Computed values

Within HSE06, a Zr atom (bonded to 6 O at 1.98 to 2.41 Å; 7.3 Å from the defect's centre; 1.5 Å into the orthorhombic Hf0.5Zr0.5O2 from the interface) at an O vacancy with added H (charge +3; 1.4 Å into the amorphous SiO2 from the interface) in a stack of orthorhombic Hf0.5Zr0.5O2(100) on amorphous SiO2 (remark: one small model of the interface; the alloy is an ordered stand-in; includes a wider rearrangement of the stack; atoms move off their sites; the passivant doesn't stay bonded at the defect) is found to have an intrinsic-atomic-orbital (IAO) charge of Zr (ground state) of 1.65 e.